DFT results

[TM] Sc5Si2As (Fmmm), neutral Sc vacancy (14-fold site), 32-atom cell, from the pure elements (remark: doubtful: it includes the strain energy of another functional's geometry): ΔE_f = 1.65 eV
[PBEsol] Ti2Ni, (101) film, about 14 Å thick ({310} on the underlying cubic axes), with Zr for the outermost Ti: electronic DOS in a window of about ±0.2 eV centered on the Fermi energy = 0.919 states/eV per atom
[r2SCAN] Y2SbTe (P4/mmm), (110) facet, 18.3 Å film: nearest-neighbor distance averaged over all atoms = 3.041 Å, separation of the film's two opposite outermost atomic planes = 15.85 Å, shortest interatomic distance = 2.946 Å
[MS0] GeI2 (P63mc), sheet, 2 layers: m_e* = 0.24 m_0
[PBEsol] Y3Pd2Al7 (R-3m), cadmium incorporated on the palladium sublattice, 1 in 8: electronic DOS in a window of about ±0.4 eV centered on the Fermi energy = 0.475 states/eV per atom
[PBEsol] Ir2NiO6 (P4_2/mnm): lowest zone-centre optic mode frequency (negative when imaginary) = 98.71 cm⁻¹
[r2SCAN] Hg2As3Br (C2/c), (110) facet, 12.1 Å film: conduction band minimum below the vacuum level = 4.52 eV
[PBEsol] Pd5Au (C2/m), (010) facet, 4.1 Å film: surface energy σ = 1.96 J/m²